CdSnAs₂ (cadmium tin arsenide) in P4̄m2, neutral Cd vacancy, 32 atoms/cell
functional: DFT (PBEsol)
remark: doubtful
cell spin magnetic moment: 0.352 Bohr magnetons
maximum local spin moment: 0.024 Bohr magnetons

SrPdCuGe2 in I-4m2
functional: DFT (PBEsol)
mean density of states in a window of roughly ±0.2 eV centred on EF: 0.477 states/eV per atom
VRH shear modulus G: 34.75 GPa
isotropic Young's modulus in the Voigt–Reuss–Hill (VRH) scheme: 91.81 GPa
elastic constant C11: 144.8 GPa
elastic constant C12: 40.49 GPa
elastic constant C13: 68.80 GPa

Pd₃AuBi₂Sb₆ in R3̄, (0001)-oriented surface, 3.7-Å-thick slab
functional: DFT (PBEsol)
electron work function: 4.23 eV

Na3ScF6 in P21/c
functional: DFT (PBEsol)
calculated VBM–CBM gap: 6.95 eV

Mg₆Ga₅Al in Immm
functional: r2SCAN+D3(BJ)+SOC
remark: doubtful: it includes the strain energy of another functional's geometry
formation enthalpy: -0.12 eV per atom

Sr2CuGe2O7 in P-421m, (100) surface, 8.3 Å film
functional: PET-OMat-S (machine-learned potential)
γ_surf: 1.36 J/m²

cubic hafnium(IV) nitride in I4̄3d
functional: HSE12+SOC
calculated maximum bandgap in the neighbourhood of the Fermi energy: 2.155 eV
calculated E_LUMO − E_HOMO: 2.155 eV
measured: band gap = 1.8 eV (cubic (c-Hf3N4))

K₂PbO₂ (potassium plumbite) in P1̄, N at the O position (site 1 of 4), 1 out of 16
functional: DFT (PBEsol)
cell spin magnetic moment: 1 Bohr magnetons
maximum local spin moment: 0.693 Bohr magnetons

Sc2S3 in C2/c
functional: DD-r2SCANH
calculated maximum bandgap in the neighbourhood of the Fermi energy: 2.179 eV
calculated E_LUMO − E_HOMO: 2.179 eV
measured: Sc2S3 (Fddd): band gap = 2.8 eV

Ta₅Ga₂C₃ in R3̄m, Si at the Ga position, 1 out of 8
functional: DFT-LDA
mean density of states in a window of roughly ±0.4 eV centred on EF: 0.294 states/eV per atom

baddeleyite-type titania, As at the Ti position, 12.5% As substitution
functional: DFT (PBEsol)
a-axis length: 4.801 Å
b-axis lattice constant: 4.832 Å
cell length c: 5.051 Å
average distance from the dopant site to its 7 nearest neighbors: 2.051 Å
lattice volume change on a per-atom basis: 1.106 %

Ta9MoNb2C6 in Cm, close pair
functional: r2SCAN meta-GGA
d_min(Mo–Mo): 3.067 Å